DFT (r2SCAN) gives Be1 Ca1 H1 P1 (space group P3m1) a V/N of 13.6 A^3/atom.
r2SCAN+rVV10 predicts that Mn1 S6 Ti2 (space group C2/m) has a hole effective mass at 25° from [101] of 0.17 m_0, a hole mass along the b-axis of 0.26 m_0 and a hole effective mass at 16° from [10−1] of 6.8 m_0.
DFT (r2SCAN) predicts that Fe2 Pd5 (space group C2/c) (remark: metallic, and in good metals electrons carry most of the heat) has a bulk/shear modulus ratio of 3.45, a compressional wave velocity of 4.77 km s⁻¹, a transverse acoustic velocity of 2.18 km s⁻¹, a mean acoustic wave velocity of 2.46 km s⁻¹, a TD of 301 K and a κ_min of 0.86 W/m·K.
DFT (r2SCAN) predicts that Ni8 Sc3 Ti1 (space group R3m) has a plasma frequency of 2.71 eV, a r.m.s. Fermi speed of 2.03 ×10⁵ m/s, a ρ·λ of 16.3 ×10⁻¹⁶ Ω m², a lowest plasma frequency ωp of 2.36 eV, a maximum plasma energy ħω_p of 2.87 eV and a ρ × λ (best axis) of 14.8 ×10⁻¹⁶ Ω m².
DFT (r2SCAN) predicts that F6 O10 Pr4 Se3 (space group C2/c) has a per-atom electron population of the occupied Pr(5d) states of 1.0, a mean energy of the filled praseodymium 5d states measured from the valence band edge of -3.42 eV, a per-atom electron population of the occupied Se(4p) states of 1.9, a mean energy of the filled selenium 4p states measured from the valence band edge of -4.63 eV, a per-atom electron population of the occupied O(2p) states of 4.8 and a mean energy of the filled oxygen 2p states measured from the valence band edge of -2.22 eV.
DFT (r2SCAN) predicts that Ir2 Ni1 Sr2 (space group Immm) has a stiffness matrix element C11 of 162 GPa, a stiffness matrix element C12 of 92.3 GPa, a stiffness matrix element C13 of 37.3 GPa, a stiffness matrix element C22 of 255 GPa, a stiffness matrix element C23 of 52.2 GPa and a stiffness matrix element C33 of 128 GPa.
DFT (r2SCAN) gives Ir6 Sc1 W1 (space group P4/mmm) an interband contribution to ε2 at 3 eV of 29 and an interband contribution to ε2 at 5 eV of 12.
r2SCAN+rVV10 predicts that Bi2 Ir1 Y6 (space group P-62m) has a per-atom electron population of the occupied Bi(6p) states of 3.8 and an occupied Bi 6p band centre relative to EF of -3.08 eV.
DFT (r2SCAN) predicts that Mg1 Ru2 Si2 (space group I4/mmm) has a per-atom electron population of the occupied Ru(4d) states of 7.7, an occupied Ru 4d band centre relative to EF of -2.38 eV, a per-atom electron population of the occupied Si(3p) states of 2.9 and an occupied Si 3p band centre relative to EF of -3.71 eV.
DFT (r2SCAN) predicts that CaRh3Si7 (space group R-3c) has a wavelength of the reflectance dip of 570 nm and a dip reflectance of 43 %.
DFT (r2SCAN) predicts that Y4MgRh (space group F-43m) has a DOS(EF) of 0.87 per eV per atom.
DFT (r2SCAN) predicts that C15 LuIr2 has a wavelength of the reflectance dip of 700 nm and a dip reflectance of 60 %.